Formula, Symmetry, Case, Theory, Remark, Result
α-quartz silicon dioxide, "P3221, #154", "interstitial oxygen adjacent to a germanium-on-silicon substitution (O_i–Ge_Si), C1-symmetric defect with net charge 0", HSE06 at r2SCAN's lattice, -, bond length r(O–O) in the defect center 1.443 angstrom
monoclinic hafnium dioxide, "P21/c, #14", "interstitial oxygen (O_i), defect charge 0, O site with CN = 3, C1 point symmetry", PBEsol at r2SCAN's lattice, -, bond length r(O–O) in the defect center 1.477 angstrom
hydroxylated α-Al2O3(0001) surface with 15.3 bridging OH groups per nm², -, "O atom (bonded to O of the surface; accepting 2 H bonds from O) of adsorbed atomic O, coverage 0.73 × 10¹⁴ cm⁻²", r2SCAN+rVV10, -, bond distance r(O–O) to the surface 1.48 angstrom; length of the shortest hydrogen bond accepted from O (H to acceptor) 1.82 angstrom; vertical offset Δz from the highest non-H atom of the pre-adsorption surface 1.4 angstrom
InGaZnO4 (IGZO), "P2/m, #10", "interstitial oxygen adjacent to interstitial oxygen (O_i–O_i), Ga/Zn row ordering, q = -2, point group C1", PBEsol at r2SCAN's lattice, the structure may be metastable in r2SCAN; may depend on the cell's size and k-points, bond length r(O–O) in the defect center 1.482 angstrom; average O–Ga distance over 2 Ga neighbors of the defect O atom closest to Ga 1.851 angstrom